{"formula": "Pb2SeTe", "sg": "C2/m", "case": "(010)-oriented surface, 4.4-Å-thick slab", "xc": "DFT (LDA)", "remark": "doubtful: it includes the strain energy of another functional's geometry", "γ_surf [J/m2]": 0.33}
{"formula": "PdPt3W2", "sg": "Pmm2", "case": "(110)-oriented surface, 4.5-Å-thick slab", "xc": "EAM (force field)", "γ_surf [J/m2]": 1.98}
{"formula": "CuBaSi", "sg": "P4/nmm", "case": "(100)-oriented surface, 6.2-Å-thick slab", "xc": "r²SCAN+SOC", "remark": "doubtful: it includes the strain energy of another functional's geometry", "γ_surf [J/m2]": 0.66}
{"formula": "Ga6Au3Sr2", "sg": "P-62m", "case": "(10-10)-oriented surface, 13.6-Å-thick slab", "xc": "MACE-MPA-0 (machine-learned potential)", "γ_surf [J/m2]": 0.70}